Simulation summary

MnFeP2S6, two-dimensional crystal by hybrid DFT (HSE06) -> maximum local spin moment 4.396 μB
Ni3PbTeO8 (Fdd2) by PBE+U -> maximum local spin moment 1.760 μB
Rb3CrF7 (P4/mbm) by PBE+U -> maximum local spin moment 2.000 μB
MnBiS2Cl (C2/m), under biaxial strain of +1% in the (001) plane by PBE+U -> maximum local spin moment 4.553 μB
LiMn2N2F2 (Cm), under biaxial strain of -0.5% in the (001) plane by DFT (PBE) (remark: not the ground state) -> maximum local spin moment 3.762 μB, ΔE vs. the undeformed cell 0.480 meV/atom, direction-averaged in-plane stress σip (positive for tension) -0.955 GPa
RbCoNiF6 (Imma) by PBE+U -> maximum local spin moment 3.260 μB
Ba3TiMn2O9 (Cmm2) by PBE+U -> maximum local spin moment 3.300 μB
KNa2Fe2F7 (I4/mmm) by DFT (r2SCAN) -> maximum local spin moment 3.660 μB
ScCrFeCoO6 (R3), +1.5% shear deformation between [1-100] and [0001] by hybrid DFT (HSE06) -> maximum local spin moment 3.998 μB
HgMnSSe (Cm), +4.5% (001) biaxial strain, out-of-plane dimension fixed by DFT-LDA -> maximum local spin moment 4.067 μB
TiNbCo6 (P6_3/mmc) by DFT (PBE) -> maximum local spin moment 0.940 μB
chromium(III) chloride (CrCl3), two-dimensional crystal by DFT (PBE) -> maximum local spin moment 3.136 μB
NaTl2NiF6 (Fm-3m) by DFT (r2SCAN) -> maximum local spin moment 1.990 μB
Be15Hf6Ni8 (Fm-3m) by DFT (PBE) -> maximum local spin moment 0.000 μB
CsScMnF6 (Imma) by PBE+U -> maximum local spin moment 4.670 μB
Ca2GdAu14Sb (P3m1) by PBE+U -> maximum local spin moment 6.920 μB
MnFe2Al (R-3m) by revPBE -> maximum local spin moment 2.069 μB
SrCoCrF7 (C2) by PBE+U -> maximum local spin moment 2.910 μB
KFeTi2O6 (P4/mmm) by hybrid DFT (HSE06) -> maximum local spin moment 4.181 μB
CdCoSe2 (Cm) by hybrid DFT (HSE06) -> maximum local spin moment 2.487 μB
MnCoOS (Cm), +1% uniaxial deformation along [010] by DFT (PBE) -> maximum local spin moment 4.074 μB, ΔE vs. the undeformed cell 0.423 meV/atom, axial stress under uniaxial loading (tensile positive) 0.911 GPa
Cs4Co3ZnF12 (C2) by PBE+U -> maximum local spin moment 2.790 μB
La2TiBiO6 (R3), at 2 GPa by hybrid DFT (HSE06) -> maximum local spin moment 0.110 μB
Cr3FeO6 (R3), under biaxial strain of -1% in the (0001) plane by DFT (PBE) (remark: doubtful) -> maximum local spin moment 3.779 μB, ΔE vs. the undeformed cell 1.837 meV/atom